## surface step HCOOH* → HCO* + OH* on Rh (111) precovered by 1.9 (EtCp) per nm², surface cell area 1.57 nm²
RPBE//rev-vdW-DF2 results
remark: not checked against measurements
reaction energy at infinite separation of the adsorbed species: 0.15 eV

## *CHC(O)CCHO → *CC(O)CCHO + *H over Ir(100)
rev-vdW-DF2 results
remark: not checked against measurements
reaction energy at infinite separation of the adsorbed species: 0.31 eV

## the reaction tmm* → CH2C(CH)CH2* + H* on Al/Ru-terminated RuAl(110), tmm: trimethylenemethane
rev-vdW-DF2 results
remark: not checked against measurements
reaction energy at infinite separation of the adsorbed species: 0.00 eV